First-principles data

When rhombohedral Zn3Al3O8 (space group R-3m) is calculated with DFT (r2SCAN), the density ρ is 4.95 g/cm^3, the energy above the convex hull of competing phases is 64 meV/atom, the atomization energy per atom is 5.17 eV per atom and the total DOS at the Fermi energy is 0.14 per eV per atom.
We ran DFT (r2SCAN) on the (001) facet of monoclinic BaNd2Ir2H12Te (space group P21/m) and found that its specific surface energy is 0.24 J/m2.
We ran DFT (r2SCAN) on the (01-15) facet of takedaite (tricalcium diborate) and found that its specific surface energy is 0.87 J/m2.
When the (102) facet of tetragonal Mg2SnSiN4 (space group I-42m) is calculated with DFT (r2SCAN), the specific surface energy is 1.91 J/m2.
We ran hybrid DFT (HSE06) on orthorhombic SrGd2HfO6 (space group Cmc21) and found that its calculated energy band gap is 4.78 eV.
When trigonal Ta12C7 (space group P31m) is calculated with DFT (r2SCAN), the atomic volume is 13.3 Å³/atom.
When BaSr4Zn2HfN6 (space group P4/nmm) is calculated with DFT-PBEsol, the density ρ is 5.61 g/cm^3 and the energy above the convex hull of competing phases is 24 meV/atom.
We ran r2SCAN+rVV10 on stannite-type Cu2ZnGeTe4 and found that its density ρ is 6.01 g/cm^3, its energy above the convex hull of competing phases is 14 meV/atom, its atomization energy per atom is 3.21 eV per atom and its total DOS at the Fermi energy is 0.04 per eV per atom. When Cu2ZnGeTe4 (I-42m) is measured, the density is 6.067 g/cm³ (stannite, 300 K, X-ray).